Computed values

LAK gives Ta substituting for Y in YIr2Si2 [Cmme] (1 in 6) an average DOS within approximately ±0.4 eV of the Fermi level of 0.390 states/eV per atom.
vdW-DF-cx predicts that Al7Cu5Zr [C2] has an average DOS within approximately ±0.4 eV of the Fermi level of 0.259 states/eV per atom.
DFT (r2SCAN) predicts that Au5CuMn [P4/mmm] has an average DOS within approximately ±0.4 eV of the Fermi level of 0.253 states/eV per atom, a spin polarisation near the Fermi level of -10.95 % and a largest local magnetic moment (spin contribution) of 4.308 Bohr magnetons.
DFT (PBEsol) gives Au8CaPd4 [C2/m] an average DOS within approximately ±0.4 eV of the Fermi level of 0.416 states/eV per atom.
hybrid DFT (HSE06) gives a Pt(Cu) center (next to 6 Ag and 6 Cu) in Ag2Cu7 [R-3] (1 out of 28) an average DOS within approximately ±0.4 eV of the Fermi level of 0.233 states/eV per atom.
MS-B86bl predicts that AgPt9Y2 [P4/mmm] has an average DOS within approximately ±0.4 eV of the Fermi level of 0.765 states/eV per atom.
DFT (LDA) predicts that a Rb(Ba) center (site 2 of 2) in 9R-BaO3Ru (1 out of 6) has an average DOS within approximately ±0.4 eV of the Fermi level of 0.599 states/eV per atom.
hybrid DFT (HSE06) predicts that a Na(In) center in hexagonal InNi3 (1 out of 6) (remark: doubtful: the cell isn't fully relaxed) has an average DOS within approximately ±0.4 eV of the Fermi level of 0.269 states/eV per atom, a spin polarisation near the Fermi level of -16.17 %, a total spin moment per cell of 13.83 Bohr magnetons and a largest local magnetic moment (spin contribution) of 0.929 Bohr magnetons.
DFT (r2SCAN) gives B4Mo3V [Pm] an average DOS within approximately ±0.4 eV of the Fermi level of 0.480 states/eV per atom, an arithmetic mean of the Voigt and Reuss shear moduli of 183.3 GPa, an E_VRH of 460.4 GPa, an alloy formation enthalpy from the Pnma parent compounds VB and MoB of -12.37 meV atom⁻¹, a VRH Poisson's ratio of 0.256 and a longitudinal sound speed in the polycrystalline material of 8.399 km/s.
DFT (LDA) gives Rh4SiSnZn2 [P4/mmm] an average DOS within approximately ±0.4 eV of the Fermi level of 0.329 states/eV per atom.
r2SCAN+rVV10 gives a neutral V(Fe) center (site 1 of 4) in Fe15Pd [Pm-3m] (calculated in a cell of 32 atoms) an average DOS within approximately ±0.4 eV of the Fermi level of 0.634 states/eV per atom, a spin polarisation near the Fermi level of -60.87 %, a total spin moment per cell of 79.67 Bohr magnetons and a largest local magnetic moment (spin contribution) of 2.989 Bohr magnetons.
v2-sregTM gives Y2Ir3PtSi4 [P-4m2] an average DOS within approximately ±0.4 eV of the Fermi level of 0.455 states/eV per atom.
WC predicts that La5Tl3 [I4/mcm] has an average DOS within approximately ±0.4 eV of the Fermi level of 1.175 states/eV per atom.
DFT (r2SCAN) predicts that an Ag(Ni) center (next to 2 Co, 8 Fe and 2 Ni) in CoFe4Ni3 [I4/mmm] (1 out of 12) has an average DOS within approximately ±0.4 eV of the Fermi level of 0.738 states/eV per atom, a spin polarisation near the Fermi level of -63.20 %, a total spin moment per cell of 60.06 Bohr magnetons and a largest local magnetic moment (spin contribution) of 3.020 Bohr magnetons.
DFT (PBEsol) predicts that LaRh2Si2 [Fmmm] has an average DOS within approximately ±0.4 eV of the Fermi level of 0.525 states/eV per atom.
r2SCAN+SOC predicts that L12 NbRu3 has an average DOS within approximately ±0.4 eV of the Fermi level of 1.058 states/eV per atom.